When molybdenum deposition on a Mo(321) substrate by thermal ALD with sequential CpMo(NO)(CO)2 and O3 exposures (doses: 10 Pa for 2 s then 100 Pa for 10 s, with 5 s purges) is calculated with a mean-field microkinetic model on optB88-vdW//rev-vdW-DF2 (worse than guessing on published processes) (remark: this model missed its lab check; every site acts as a step edge in the model; the model has no sink for the precursor's carbon, so any that stays limits growth; saturation is unsure, as dense layers rebuild the surface; self-limited growth, with solid MoO2 favoured), the net number of Mo atoms deposited per unit area per cycle at 300 °C is 4.9 atoms/nm². We ran a mean-field microkinetic model on r2SCAN+rVV10//rev-vdW-DF2 (worse than guessing on published processes) on thermal ALD of MoSi2 on Si-terminated tetragonal MoSi2(112) from MoF5, then SiH2I2 (doses: 10 Pa for 2 s then 100 Pa for 10 s, with 5 s purges) (remark: this model missed its lab check; growth from the precursor alone may be false; saturation is unsure, as dense layers rebuild the surface; no growth of MoSi2; that may be false, as this functional puts deposition too far uphill; not yet steady) and found that its net number of Mo atoms deposited per unit area per cycle at 100 °C is 0.071 atoms/nm² and its net number of Si atoms deposited per unit area per cycle at 100 °C is 0.00 atoms/nm². We ran a mean-field microkinetic model on RPBE//rev-vdW-DF2 (worse than guessing on published processes) on thermal ALD of Mo3Si on Si-terminated Mo3Si(110) from MoF6, then SiH4 (doses: 10 Pa for 2 s then 100 Pa for 10 s, with 5 s purges) (remark: this model missed its lab check; some by-products' volatility is assumed; saturation is unsure, as dense layers rebuild the surface; self-limited growth, off the film's composition; the amount may depend on the film's assumed reach) and found that its net number of Mo atoms deposited per unit area per cycle at 200 °C is 7.2 atoms/nm², its net number of Si atoms deposited per unit area per cycle at 200 °C is 14 atoms/nm², its net number of Mo atoms deposited per unit area per cycle at 300 °C is 9.7 atoms/nm², its net number of Si atoms deposited per unit area per cycle at 300 °C is 19 atoms/nm², its net number of Mo atoms deposited per unit area per cycle at 400 °C is 8.5 atoms/nm² and its net number of Si atoms deposited per unit area per cycle at 400 °C is 17 atoms/nm².